DFT results

With DFT (PBEsol), we obtain for the (100) surface of Ag3Te [I4/mmm] (slab thickness = 6.4 Å) a density of states N(E) averaged over approximately EF ± 0.2 eV of 0.231 states/eV per atom. With r2SCAN meta-GGA, we obtain for BaSrLa8Mg2 [I4/mmm] an atomic volume of 38.4 Å³/atom. Calculations on a neutral Ca vacancy (13-fold site) in Ca6AuAg [I4/mmm] (32-atom cell) with r2SCAN meta-GGA yield a density of states N(E) averaged over approximately EF ± 0.4 eV of 0.856 states/eV per atom. With SG4, we obtain for Cl substituting for Te in Sn2SSe2Te [C2/m] (1 in 4) a calculated E_LUMO − E_HOMO of 0.000 eV. Calculations on Hf3Si2 [P4/mbm] with r²SCAN+SOC yield a density of states N(E) averaged over approximately EF ± 0.4 eV of 0.620 states/eV per atom. With DFT (PBEsol), we obtain for the (110) surface of Mn5Fe2Ni3 [P4/mmm] (slab thickness = 4.0 Å) a density of states N(E) averaged over approximately EF ± 0.2 eV of 0.787 states/eV per atom and a maximum local spin moment of 3.792 μ_B. With LDA (VWN), we obtain for Ta3V5Mo4Os4 [P-43m] a density of states N(E) averaged over approximately EF ± 0.4 eV of 0.553 states/eV per atom. With PBEsol+U, we obtain for BeCuAgCl4 [I-4] an atomic volume of 22.0 Å³/atom. With MACE-MPA-0 (machine-learned potential), we obtain for In at the Cd position (In_Cd) (next to 1 S and 3 Se) in Mg2Cd2S3Se [P3m1] (1 out of 8) a substitution energy E_sub of 0.30 eV. With r2SCAN meta-GGA, we obtain for the (100) surface of Hg2ZnTe3 [I-4m2] (slab thickness = 9.0 Å) a γ_surf of 0.19 J/m². With r2SCAN meta-GGA, we obtain for the (010) surface of Ca3Zn2Ge4 [C2/m] (slab thickness = 4.2 Å) a γ_surf of 0.94 J/m². With r2SCAN meta-GGA, we obtain for the (110) surface of MnCo2Al3 [P4/mmm] (slab thickness = 6.0 Å) a density of states N(E) averaged over approximately EF ± 0.2 eV of 0.511 states/eV per atom, a near-EF spin polarization of -27.72 % and a maximum local spin moment of 3.807 μ_B. With r²SCAN+D3(BJ), we obtain for CaAlAsO [P6_3mc] an atomic volume of 18.2 Å³/atom. With r2SCAN meta-GGA, we obtain for a neutral Sb-site vacancy (v_Sb) (next to 8 Ti and 2 V) in Ti10VSb5 [C2] (32-atom simulation cell) a mean outward relaxation of the nearest neighbours around the defect of -0.246 Å and a maximum host-atom displacement of 1.065 Å. With r²SCAN0, we obtain for a neutral Zn-on-N antisite (Zn_N) in AcZn2VN4 [I-42m] (32-atom simulation cell) a calculated E_LUMO − E_HOMO of 1.401 eV, a total spin magnetic moment of the cell of 1 μ_B and a maximum local spin moment of 0.694 μ_B. With r2SCAN meta-GGA, we obtain for a (001)-cut slab of Nb2Ru (thickness ~10 Å, V replacing the outermost Nb atoms) a total magnetic moment per atom of 0.81 μ_B/atom.